Calculated properties

cubic TaN(100)/tetragonal ScVO4(110) stack by r2SCAN+rVV10 with HSE06 band edges (remark: this method failed a lab check: a barrier's change between two metals on one substrate) → electron barrier height 0.414 eV, hole barrier height 3.73 eV
cubic Nb3Ge(110)/tetragonal AlInAs2(100) [zincblende (110)] stack by r2SCAN+rVV10 with HSE06 band edges (remark: this method failed a lab check: a barrier's change between two metals on one substrate) → electron barrier height 0.811 eV, hole barrier height 0.587 eV
tetragonal Ta3B2(111)/hexagonal LaSeF(10-12) stack, fit 2 by r2SCAN+rVV10 with HSE06 band edges (remark: this method failed a lab check: a barrier's change between two metals on one substrate) → electron barrier height -0.0707 eV, hole barrier height 2.52 eV
Ag(111) coating on ilmenite-type ZnTiO3(10−14) by r2SCAN+rVV10 with HSE06 band edges → electron barrier height 1.29 eV